Relaxed structures from a DFT study of the aqueous cleavage of the Si-N bond of Si(NHSiH3)2F-NHSiH3 (a cluster model of silicon nitride) by HF with H3O⁺; 3 further explicit waters, its parts already together

They can include metastable forms and fragments. Learned potentials proposed many of the starting structures.

An intermediate (2 F, 22 H, 3 N, 4 O and 4 Si atoms, charge +1, singlet), relaxed in B3LYP-D4 in a continuum of water:
35
pbc="F F F"
F -1.616 -0.693 -0.356
Si 0.066 -0.387 -0.59
N -0.479 0.361 -2.342
Si 0.635 1.525 -3.152
N 1.81 -0.132 -0.874
Si 2.894 -1.25 -1.609
N 0.317 -1.241 1.171
Si 1.794 -0.825 2.113
F 0.19 -1.925 -1.323
O -1.999 1.645 1.791
O -1.681 -0.428 3.35
O -0.188 1.18 0.167
O -3.801 0.871 0.092
H -0.658 -0.435 -2.966
H 1.102 2.509 -2.159
H -0.163 2.209 -4.196
H 1.735 0.774 -3.779
H 2.244 0.74 -0.577
H 4.242 -0.618 -1.626
H 2.541 -1.59 -3.013
H 3.011 -2.538 -0.874
H -0.507 -1.043 1.761
H 2.943 -1.567 1.566
H 1.539 -1.258 3.508
H 1.988 0.635 2.074
H -1.265 -0.281 4.215
H 0.576 1.763 0.268
H -1.4 0.797 -2.214
H -2.821 1.431 1.236
H -1.192 1.48 1.11
H -1.921 0.899 2.468
H 0.284 -2.255 1.015
H -2.496 -0.921 3.539
H -3.161 0.197 -0.221
H -4.563 0.372 0.426

An intermediate (2 F, 22 H, 3 N, 4 O and 4 Si atoms, charge +1, singlet), relaxed in B3LYP-D4 in a continuum of water:
35
pbc="F F F"
F -1.324 -1.663 -0.103
Si -0.152 -0.468 0.239
N 0.559 -1.447 1.451
Si -0.028 -2.966 2.056
N -1.384 0.745 0.384
Si -3.031 0.397 0.879
N 0.522 -0.734 -1.489
Si 1.946 -1.889 -1.601
F 0.315 1.735 -3.314
O -1.859 1.694 -2.3
O 1.206 0.778 0.444
O 1.669 1.612 2.855
O 1.581 2.785 -1.123
H 2.348 1.085 3.307
H -1.404 -2.871 2.602
H 0.889 -3.362 3.154
H -0.016 -4.035 1.027
H -1.718 1.348 -1.38
H -3.818 -0.157 -0.247
H -3.625 1.692 1.291
H -3.097 -0.546 2.02
H -0.244 -1.109 -2.067
H 3.007 -1.342 -0.742
H 2.33 -1.9 -3.026
H 1.444 -3.197 -1.151
H 0.775 0.154 -1.95
H -2.456 1.061 -2.733
H 1.392 -1.095 1.921
H -0.641 1.712 -2.919
H 0.877 1.524 3.411
H 1.315 1.585 -0.174
H -1.052 1.656 0.704
H 1.394 1.093 1.39
H 1.106 3.578 -0.829
H 1.175 2.544 -1.984

An intermediate (2 F, 22 H, 3 N, 4 O and 4 Si atoms, charge +1, singlet), relaxed in B3LYP-D4 in a continuum of water:
35
pbc="F F F"
F -2.107 1.082 -0.565
Si -0.449 0.977 -0.182
N -0.012 1.789 -1.62
Si -1.088 2.3 -2.892
N -0.65 -0.864 -0.194
Si -2.174 -1.54 0.55
N 1.457 0.745 0.324
Si 2.653 -0.007 -0.824
F 1.55 -2.135 1.049
O 0.228 0.589 3.726
O -0.654 1.648 1.328
O 0.854 -1.937 3.31
O -0.703 -1.706 -2.86
H 0.951 2.092 -1.755
H -0.23 2.892 -3.948
H -2.067 3.324 -2.451
H -1.837 1.156 -3.469
H 0.991 1.106 4.025
H -1.826 -2.921 0.944
H -2.51 -0.721 1.727
H -3.222 -1.525 -0.484
H 1.488 0.239 1.219
H 3.808 -0.48 -0.039
H 3.042 1.087 -1.737
H 1.976 -1.09 -1.556
H 0.157 -1.369 0.22
H 0.193 -1.621 -3.224
H -0.062 1.015 2.886
H 0.601 -0.976 3.478
H 1.791 1.687 0.569
H -1.552 1.96 1.52
H 1.242 -2.067 2.063
H 0.053 -2.462 3.468
H -0.651 -1.165 -1.207
H -1.242 -1.103 -3.398

An intermediate (2 F, 22 H, 3 N, 4 O and 4 Si atoms, charge +1, singlet), relaxed in B3LYP-D4 in a continuum of water:
35
pbc="F F F"
F -0.672 -1.891 0.086
Si -0.059 -0.331 0.449
N 0.064 -0.714 2.108
Si -0.341 -2.217 2.883
N -1.663 0.403 -0.152
Si -3.021 -0.717 -0.65
N 1.175 -0.536 -0.792
Si 1.951 -2.116 -1.025
F 0.319 -0.141 -3.172
O -1.335 1.93 -2.541
O 0.478 1.407 0.785
O 2.573 1.773 2.27
O 0.508 3.22 -1.026
H 3.106 0.964 2.343
H -1.776 -2.566 2.737
H -0.046 -2.033 4.326
H 0.462 -3.356 2.377
H -1.504 1.042 -0.967
H -2.571 -1.457 -1.839
H -4.134 0.197 -0.987
H -3.369 -1.564 0.501
H 0.616 -0.276 -2.217
H 2.201 -2.797 0.265
H 3.242 -1.84 -1.696
H 1.112 -2.97 -1.891
H 1.874 0.212 -0.771
H -2.063 2.255 -3.092
H 0.379 0.018 2.743
H -0.863 1.25 -3.063
H 2.341 2 3.185
H 0.513 2.121 0.047
H -2.004 1.041 0.583
H 1.293 1.54 1.374
H -0.143 2.886 -1.69
H 1.358 3.262 -1.491

An intermediate (2 F, 22 H, 3 N, 4 O and 4 Si atoms, charge +1, singlet), relaxed in B3LYP-D4 in a continuum of water:
35
pbc="F F F"
F -1.79 -1.408 -0.793
Si -0.448 -0.377 -0.694
N 0.114 -1.145 0.795
Si -0.497 -2.556 1.554
N -1.505 0.987 0.226
Si -3.266 0.68 0.467
N 0.563 -1.631 -1.836
Si 2.364 -1.505 -1.902
F -0.901 0.39 -2.139
O -0.387 1.441 2.938
O 1 0.757 -0.687
O 1.942 1.665 1.521
O 1.145 2.718 -2.399
H 2.643 1.117 1.906
H -1.874 -2.416 2.1
H 0.405 -2.884 2.691
H -0.527 -3.734 0.641
H -1.393 1.874 -0.28
H -3.898 0.491 -0.852
H -3.817 1.888 1.124
H -3.416 -0.489 1.35
H 0.305 -2.573 -1.52
H 2.702 -0.326 -2.719
H 2.847 -2.738 -2.565
H 2.89 -1.429 -0.529
H 0.185 -1.568 -2.79
H -0.465 0.665 3.515
H 0.927 -0.746 1.258
H -0.681 2.191 3.479
H 1.175 1.595 2.141
H 1.036 1.504 -1.368
H -1.082 1.153 1.157
H 1.409 1.094 0.187
H 0.379 2.699 -2.994
H 1.914 2.615 -2.983
